With vdW-DF, we obtain for F$_{2}$NiO$_{2}$ [P$\bar{1}$] a computed minimum direct energy gap of 0.729 eV.
Calculations on O$_{6}$Pb$_{3}$Sn [R$\bar{3}$] (external pressure of 3 GPa) with HSE06 hybrid DFT yield a computed minimum direct energy gap of 2.816 eV.
With DFT (PBEsol), we obtain for GaSbS2 [P2/c] a mean atomic volume of 21.4 Å3/atom.
With PET-OMat-S (machine-learned potential), we obtain for Ca$_{2}$Ge$_{3}$ [C2/m] a lowest zone-centre optic mode frequency (negative when imaginary) of -82.44 cm-1.